| formula | space group | theory | remark | mean AM spin splitting at the HSE06 level [eV] |
|---|---|---|---|---|
| Mn2Sn3O8 | C2/m | a test of r²SCAN's magnetic order (no splitting calculated) | not an altermagnet | 0.000 |
| CrF3 | Imma | a study of an altermagnet's splitting in HSE06 (with r²SCAN+U's k-mesh correction) | from a coarse k-mesh | 0.014 |
| Cu5FeO8 | P-1 | a test of r²SCAN+U's magnetic order (no splitting calculated) | not an altermagnet | 0.000 |
| V4SiSe4S4 | #216 | a test of r²SCAN's magnetic order (no splitting calculated) | not an altermagnet | 0.000 |
| Ca2MoO4 | #61 | HSE06 hybrid DFT | - | 0.023 |
| Sr2La2Cr3MoO12 | #12 | a test of r²SCAN's magnetic order (no splitting calculated) | not an altermagnet | 0.000 |
| cobalt(IV) oxide (CoO2) | #12 | a test of r²SCAN+U+rVV10's magnetic order (no splitting calculated) | not an altermagnet | 0.000 |
| wolframite-type manganese(II) molybdate | #13 | a test of r²SCAN+U's magnetic order (no splitting calculated) | not an altermagnet | 0.000 |
| V2OF8 | #13 | a test of r²SCAN+U's magnetic order (no splitting calculated) | not an altermagnet | 0.000 |
| Lu2Cu(SO4)2(TeO3)2 | #2 | a test of r²SCAN+rVV10's magnetic order (no splitting calculated) | not an altermagnet | 0.000 |
| alpha-Cu3V2O8 | P-1 | a test of r²SCAN+rVV10's magnetic order (no splitting calculated) | not an altermagnet | 0.000 |
| MnRh2O4 | Fd-3m | a test of r²SCAN's magnetic order (no splitting calculated) | not an altermagnet | 0.000 |
| mitscherlichite (K2CuCl4·2H2O) | - | a test of r²SCAN+rVV10's magnetic order (no splitting calculated) | not an altermagnet | 0.000 |
| cobalt dihydroxide (Co(OH)2) | #12 | a test of r²SCAN+U+rVV10's magnetic order (no splitting calculated) | not an altermagnet | 0.000 |
| GdInO3 | P63cm | a test of r²SCAN's magnetic order (no splitting calculated) | not an altermagnet | 0.000 |
| MgCrF6 | #148 | a test of r²SCAN+U's magnetic order (no splitting calculated) | not an altermagnet | 0.000 |